Computed values

crystal & symmetry & case & functional & remark & result \\
\hline
SiO₂ on InGaZnO₄ (both amorphous) & - & O atom (bonded to 1 H at 0.99 Å and 2 In at 2.03 to 2.08 Å; bonded to the added H; 1.2 Å into the amorphous InGaZnO4 from the interface) at an O vacancy with added H (charge +3; 1.8 Å into the amorphous InGaZnO4 from the interface) in a stack & r2SCAN ΔSCF on HSE06 geometries & atoms' shifts narrowly missed their lab check; one small model of the interface; includes a wider rearrangement of the stack; atoms move off their sites; the passivant doesn't stay bonded at the defect & E_B(O 1s, with defect) − E_B(O 1s, same atom without defect) 2.89 eV \\
dangling bond on a silicon atom with two Si and one O nearest neighbors, in the vicinity of the interface of the Si(001)/SiO₂/Al₂O₃ stack & - & at a depth of 0.6 Å in Si, measured from interface 1 between its upper (001) face and SiO₂ & hybrid DFT (HSE06) & one site in one model; this method failed its lab check & ε_vert(-1→0) − E_V(Si) 0.62 eV; E_rel (q: -1 → 0, after the vertical transition) 0.51 eV; ΔQ (0/-1) 2.8 amu^½ Å \\
clean AlN(112̄0) surface & - & neutral Y atom on Al's site, computational cell spanning 1.07 nm^2 & HSE06-D3(BJ)//r2SCAN+rVV10 & r2SCAN+rVV10 missed its lab check & segregation energy from the fifth atomic layer to the top atomic layer (negative if favourable) -2.34 eV; segregation energy from the fifth atomic layer to the second atomic layer (negative if favourable) -0.31 eV; segregation energy from the fifth atomic layer to the third atomic layer (negative if favourable) -0.19 eV; segregation energy from the fifth atomic layer to the fourth atomic layer (negative if favourable) 0.03 eV \\
the reaction W(CH3)2* + H* → W(CH3)* + CH4* on Si-terminated tetragonal WSi2(112) & - & - & r2SCAN+rVV10//rev-vdW-DF2 & the same calculation in rev-vdW-DF2 missed its lab check; a much lower path may exist & activation barrier from reactants adsorbed at infinite separation 1.46 eV \\
reaction Zr(N(CH3)2)(Cp)* → Zr(N(CH3)2)* + (Cp)* on Si-terminated ZrSi2(021) (axes c < a < b) & - & - & harmonic transition-state theory on rev-vdW-DF2 & this method missed its lab check on barriers; the barrier may be too low, as DFT didn't follow the whole path; a much lower path may exist & log10 of the forward rate constant in s⁻¹ at 200 °C -4.0; log10 of the forward rate constant in s⁻¹ at 300 °C -0.7; log10 of the forward rate constant in s⁻¹ at 400 °C 1.6; log10 of the reverse rate constant in s⁻¹ at 300 °C, per site at unit coverages 6.6 \\
3C-SiC & F4̄3m, cubic & Cl at the C position, +3 charge state, 1 × 10²⁰ defects per cm³, at 300 K within the relaxation time approximation, excluding scattering by free carriers & PBEsol (partly with r2SCAN force constants) + T-matrix and Boltzmann transport & the same calculation in r2SCAN missed its lab check on dopants that give free carriers; the defect's scattering is probably a little low; may not be converged in the phonon mesh; from a small supercell, whose images affect the defect strongly & phonon frequency at 50% cumulative lattice thermal conductivity 2.9 THz; phonon mean free path at 50% cumulative thermal conductivity 1100 nm \\
amorphous Hf2Si2O5N2 & - & reaction Hf-N + NH3 → Hf-NH2 + H-N of one molecule with one Hf-N bond, at one 2.06 Å bond picked for a low transition state, with the attacked Hf bonded to 3 O and 2 N, and the leaving N to 4 Hf at angles of 94°, 103° and 136° to the bond, before the molecule comes & r2SCAN+rVV10 & a learned potential made the glass & Bader charge on Hf at the site of attack 2.48 e; Bader charge of the leaving nitrogen -1.71 e \\
gaseous SbFCl⁻ & - & singlet, anion of: chlorofluoroantimony & B2GP-PLYP-D3(BJ)//ωB97X-D3(BJ) & a ground state's spin is unsure & E(triplet) − E(singlet) 0.06 eV \\
cubic AlP & - & H interstitial, defects of charge +1 at 1 × 10²⁰ cm⁻³, no scattering by free electrons or holes & HSE06 (partly with r2SCAN force constants) + T-matrix and Boltzmann transport & the same calculation in r2SCAN missed its lab check on dopants that give free carriers; the defect's scattering is probably a little low; rough, as an atom is too loosely held to be harmonic & κ_L (300 K, boundary MFP 20 nm) 11.1 W m⁻¹ K⁻¹; κ_L (300 K, boundary MFP 100 nm) 21.5 W m⁻¹ K⁻¹; κ_L (300 K, boundary MFP 1000 nm) 31.7 W m⁻¹ K⁻¹ \\
MnP-type PtGe & - & after r2SCAN structural relaxation, unit cell with b < a < c & LAK & - & ⟨v_F⟩ 8.02 ×10⁵ m/s \\
gas-phase ion-pair formation e⁻ + MgH(OEt) → MgH⁺ + OEt⁻ + e⁻ & - & - & B2GP-PLYP-D3(BJ)//ωB97X-D3(BJ) & not checked against measurements & thermodynamic threshold energy at 0 K 9.53 eV \\
zinc-blende GaAs & - & B interstitial, lowest-energy structure on the migration pathway & DFT (PBEsol) & a rival form or path lies close; the same calculation in r2SCAN missed its lab check & P_min (q = -1, E_F at VBM), lowest principal value of the elastic dipole tensor P_ij (P > 0 for expansion) -1.7 eV; intermediate principal component of the defect elastic dipole in charge state -1, Fermi energy at the valence-band maximum, positive for a defect that expands the host 2.2 eV; maximum principal elastic dipole, charge -1, E_F − E_VBM = 0 (positive for expansion) 12.8 eV \\
double-layer α-In₂Se₃ with an AbBcA lower layer (4-fold side down) and a BaCcB upper layer (4-fold side up) & - & anion sites in capitals, lowest plane first, at a biaxial strain of +1% & optB86b-vdW & not checked against measurements & absolute VBM position (referenced to the vacuum above) -5.215 eV; conduction band edge with respect to the vacuum level above the slab -4.765 eV \\
a-In–Ga–Zn–O with cation ratio In:Ga:Zn = 4:2:3 & - & O atom (bonded to 2 In and 2 Zn; 2.46 Å from the defect) at an O vacancy (charge 0; the missing O was bonded to 3 In and 1 Zn; nearest metals In at 1.7 Å, In at 2.1 Å, Zn at 2.4 Å, In at 2.7 Å and Zn at 3.1 Å) & DFT (r2SCAN) & such values missed their lab check; a learned potential made the glass; it may ionize in a larger cell & ¹⁷O C_Q 3.82 MHz; asymmetry parameter of the nuclear quadrupole interaction 0.48 \\
α-cristobalite SiO₂(101) surface with a single-silanol density of 4.9 nm⁻² & - & reaction O-SiMe2(NMe2)* + MeOH → O-SiMe2(OMe)* + HNMe2 (co-reactant's ligand exchange; following O-H* + SiMe2(NMe2)2 → O-SiMe2(NMe2)* + HNMe2; the grafted Si is bonded to one O of the surface), 1.63 nm² simulation cell & r2SCAN+rVV10 & - & interatomic distance of the newly created Si-O bond in the reaction product 1.67 Å; interatomic distance of the newly created H-O bond in the reaction product 0.98 Å \\
loss of Cl⁻ from GeCl₂ on gas-phase electron attachment to leave neutral GeCl & - & - & B2GP-PLYP-D3(BJ)//ωB97X-D3(BJ) & not checked against measurements & thermodynamic threshold energy at 0 K 0.53 eV \\